First-principles data

hexagonal chromium disilicide, chlorine-for-silicon substitution, sublattice concentration 1/18
functional: PBEsol
substitution energy: 4.2 eV

CsCl-type AlIr, tungsten-for-iridium substitution, sublattice concentration 1/16
functional: MACE-MPA-0 (machine-learned potential)
substitution energy: 2.5 eV

GaGe3Pd4Y2 (space group C222), arsenic-for-germanium substitution (4-fold site), sublattice concentration 1/9
functional: HSE06
substitution energy: 0.0 eV

Ga2In3P5 (space group C2), arsenic-for-phosphorus substitution (site 1 of 3), sublattice concentration 1/15
functional: PET-OMAD-S (machine-learned potential)
substitution energy: 0.1 eV

alpha-cristobalite SiO2 (space group P41212), Zn substituting for Si, 1 in 8
functional: HSE06
substitution energy: 10.3 eV

NiRuW2 (space group P4/mmm), palladium-for-nickel substitution, sublattice concentration 1/8
functional: LDA
remark: doubtful: it includes the strain energy of another functional's geometry
substitution energy: 0.1 eV

AlAs2In (space group P3m1), magnesium-for-aluminum substitution, sublattice concentration 1/9
functional: rMS-RPBEl
substitution energy: 0.4 eV

Sr3Zn3Ga (space group P-1), Cu substituting for Zn (next to 2 Zn), 1 in 12
functional: r2SCAN
substitution energy: 0.4 eV

LiNbO3-type zinc metatitanate, molybdenum-for-zinc substitution, sublattice concentration 1/8
functional: vdW-DF2
remark: doubtful: it includes the strain energy of another functional's geometry
substitution energy: 1.1 eV

Ge2SnYb2 (space group P4/mbm), aluminum-for-germanium substitution, sublattice concentration 1/12
functional: PBEsol
substitution energy: 0.7 eV

AuSn4Sb3 (space group Pmn21), Ga substituting for Sn (site 1 of 3), 1 in 16
functional: r2SCAN
substitution energy: -0.1 eV

MoNNa5O4 (space group Cmcm), carbon-for-nitrogen substitution, sublattice concentration 1/4
functional: r2SCAN
substitution energy: 3.8 eV

Ag3Hf2Pd (space group P4mm), copper-for-palladium substitution, sublattice concentration 1/4
functional: PBEsol
substitution energy: 1.3 eV

orthorhombic CaTiO3 (space group Pnma), Bi substituting for Ti, 1 in 8
functional: TM
remark: doubtful: it includes the strain energy of another functional's geometry
substitution energy: 8.0 eV

rhombohedral LaGaO3 (space group R-3c), Y substituting for La, 1 in 6
functional: HSE06
substitution energy: 0.2 eV

InGa2AlP4 (space group I-4), Zn substituting for Al, 1 in 5
functional: HSE06
remark: doubtful: it includes the strain energy of another functional's geometry
substitution energy: 1.9 eV

CaGe3Rh (space group I4mm), cadmium-for-calcium substitution, sublattice concentration 1/5
functional: rMS-RPBEl
remark: doubtful: it includes the strain energy of another functional's geometry
substitution energy: 2.8 eV

Sc3AsS2 (space group P-3m1), P substituting for As, 1 in 4
functional: r2SCAN+SOC
substitution energy: -0.3 eV

Ta2NbMo2S10 (space group P1), Sb substituting for S (site 5 of 10), 1 in 20
functional: rev-vdW-DF2
remark: doubtful: it includes the strain energy of another functional's geometry
substitution energy: 2.5 eV

Pd2Pt9Ru (space group P4/mmm), gold-for-platinum substitution (site 1 of 4), sublattice concentration 1/18
functional: TM
remark: doubtful: it includes the strain energy of another functional's geometry
substitution energy: 0.6 eV

Y5Zn2Bi (space group I4/mcm), In substituting for Zn, 1 in 8
functional: r2SCAN+SOC
remark: doubtful: it includes the strain energy of another functional's geometry
substitution energy: -0.4 eV

Al3BaPd2 (space group P6/mmm), copper-for-palladium substitution, sublattice concentration 1/12
functional: HSE06
substitution energy: 1.3 eV

TaAu4 (space group C2/m), Cr substituting for Ta, 1 in 6
functional: HSE06
remark: doubtful: it includes the strain energy of another functional's geometry
substitution energy: -1.4 eV

Au8CaNi4 (space group C2/m), gallium-for-gold substitution (14-fold site), sublattice concentration 1/16
functional: HSE06
substitution energy: -0.6 eV